DFT results

Q: What does r²SCAN give for In₈Al₂P₈BiSb (space group Pm) (+2% isotropic strain within the (010) plane)?
A: The volume is 27.3 Å³ per atom.

Q: What does r²SCAN+rVV10 give for Rb₃BiAs₆Se₁₂ (space group P3̄)?
A: The hole mass (harmonic mean over directions) is 1.941 m_e.